Simulation summary

O-precovered Ru(0001) (11.8 O per nm²) with adsorbed NH$_{2}$, 1.02 nm² cell
functional: optB88-vdW//rev-vdW-DF2
remark: the same calculation in rev-vdW-DF2 missed its lab check on clean surfaces
formation energy referenced to gas-phase NH$_{3}$ and H$_{2}$: -0.19 eV
ΔE$_{ads}$ relative to the clean surface (positive = weaker adsorption): 0.55 eV

interstitial F in amorphous InGaZnO$_{4}$ (cooling rate of 3 × 10¹² K/s), at a site where it rests at charge -1 as a fluoride ion, with F bonded to In at 2.15 Å, In at 2.24 Å, In at 2.29 Å, Fermi level at the conduction band minimum, against ½F2
functional: r²SCAN
remark: a learned potential made the glass; not checked against measurements; one site in one model
E$_{form}$, charge state -1: -3.21 eV

Cl interstitial in 2:1:2 (In:Ga:Zn) amorphous In-Ga-Zn oxide, mean over sites, Fermi level at the conduction band minimum, against ½Cl2
functional: DD-PBE0
remark: a learned potential made the glass; not checked against measurements
E$_{form}$, charge state -1: -1.01 eV

CH$_{3}$NHCH$_{2}$/Mo(110)
functional: optB88-vdW//rev-vdW-DF2
remark: the same calculation in rev-vdW-DF2 missed its lab check
formation energy relative to CH$_{4}$(g), NH$_{3}$(g) and H$_{2}$(g): 0.65 eV

Ru(cyclo[CH2CHCHCHCHCH])(C6H6) adsorbed on Ru/Si-terminated CsCl-type RuSi(110)
functional: r2SCAN+rVV10//rev-vdW-DF2
remark: the same calculation in rev-vdW-DF2 missed its lab check
E$_{f}$ [reference phases: Ru(s), CH$_{4}$(g), H$_{2}$(g)]: 14.03 eV

Al(iPr-amd) adsorbed on Co(0001), iPr-amd: N,N'-diisopropylacetamidinate
functional: r2SCAN+rVV10//rev-vdW-DF2
remark: the same calculation in rev-vdW-DF2 missed its lab check
energy of formation from Al(s), CH$_{4}$(g), NH$_{3}$(g) and H$_{2}$(g): 4.85 eV

Al(N(CH3)3) adsorbed on Al-terminated θ-CuAl2(001)
functional: rev-vdW-DF2
remark: this method missed its lab check
energy of formation from Al(s), CH$_{4}$(g), NH$_{3}$(g) and H$_{2}$(g): 1.89 eV

O-precovered Ir(111) (5.8 O per nm²) with adsorbed CCHCHCHCHC, 1.03 nm² cell
functional: RPBE//rev-vdW-DF2
remark: the same calculation in rev-vdW-DF2 missed its lab check on clean surfaces
formation energy referenced to gas-phase CH$_{4}$ and H$_{2}$: 8.26 eV
ΔE$_{ads}$ relative to the clean surface (positive = weaker adsorption): 0.76 eV

Ni(cyclo[C(CHCH3)CHCHCHCH])(EtCp) adsorbed on Ni(111)
functional: r2SCAN+rVV10//rev-vdW-DF2
remark: the same calculation in rev-vdW-DF2 missed its lab check; its magnetic state may differ from rev-vdW-DF2's
E$_{f}$ [reference phases: Ni(s), CH$_{4}$(g), H$_{2}$(g)]: 13.44 eV

RhCl(PF3) on O-precovered Rh(111) (6.0 O/nm²), slab cell with a surface area of 1.01 nm²
functional: r2SCAN+rVV10//rev-vdW-DF2
remark: the same calculation in rev-vdW-DF2 missed its lab check on clean surfaces; the slab's lower magnetic state isn't used
formation energy w.r.t. Rh(s) + HCl(g) + HF(g) + PH$_{3}$(g) + H$_{2}$(g): -2.82 eV
ΔE$_{ads}$ relative to the clean surface (positive = weaker adsorption): 1.03 eV

CH$_{2}$C(CH$_{2}$)NH$_{2}$ bound to the (001) face of β-Mo$_{2}$N terminated by both molybdenum and nitrogen
functional: RPBE//rev-vdW-DF2
remark: the same calculation in rev-vdW-DF2 missed its lab check; the program warned about an electronic state
formation energy relative to CH$_{4}$(g), NH$_{3}$(g) and H$_{2}$(g): 3.01 eV

COH adsorbed on Al-terminated RuAl(100)
functional: rev-vdW-DF2
remark: this method missed its lab check
formation energy relative to CH$_{4}$(g), H$_{2}$O(g) and H$_{2}$(g): 2.61 eV

CHOH on Si-terminated hexagonal MoSi$_{2}$(10-11)
functional: RPBE//rev-vdW-DF2
remark: the same calculation in rev-vdW-DF2 missed its lab check
formation energy relative to CH$_{4}$(g), H$_{2}$O(g) and H$_{2}$(g): 1.85 eV

one added water molecule (whole or as two hydroxyls) in amorphous In-Ga-Zn oxide (In:Ga:Zn = 2:3:1), at a site beside a void where it rests at charge 0 as two hydroxyls, with O bonded to Ga at 1.92 Å, In at 2.26 Å, and O bonded to Ga at 1.85 Å, In at 2.28 Å, Fermi level at the conduction band minimum, against water vapour
functional: r²SCAN
remark: a learned potential made the glass; not checked against measurements, and a related check on crystals missed; without dispersion; one site in one model
E$_{form}$, charge state 0: -1.41 eV

SiHF adsorbed on Si-terminated NiSi2(111)
functional: r2SCAN+rVV10//rev-vdW-DF2
remark: the same calculation in rev-vdW-DF2 missed its lab check
formation energy relative to HF(g), SiH$_{4}$(g) and H$_{2}$(g): -1.43 eV

CH$_{3}$NCH(ads) on Al$_{3}$Ti(110) with Al termination
functional: rev-vdW-DF2
remark: this method missed its lab check
formation energy relative to CH$_{4}$(g), NH$_{3}$(g) and H$_{2}$(g): 2.05 eV

CF$_{3}$C(O)$_{2}$CHC(O)CFO/Cu(111)
functional: RPBE//rev-vdW-DF2
remark: the same calculation in rev-vdW-DF2 missed its lab check
formation energy relative to H$_{2}$O(g), CH$_{4}$(g), HF(g) and H$_{2}$(g): 13.29 eV

Ni(CH$_{2}$CHCH$_{2}$)(ads) on NiAl(110) with Al/Ni termination
functional: rev-vdW-DF2
remark: this method missed its lab check
E$_{f}$ [reference phases: Ni(s), CH$_{4}$(g), H$_{2}$(g)]: 3.00 eV